Calculated properties

We ran PET-OMat-S (machine-learned potential) on PtS [Fm-3m] and found that its relative energy E_rel (reference: P42/mmc structure) is 502.6 meV/atom.
We ran LDA on NiFe [Pm-3m] (remark: doubtful: it includes the strain energy of another functional's geometry) and found that its relative energy E_rel (reference: P42/mmc structure) is 161.6 meV/atom.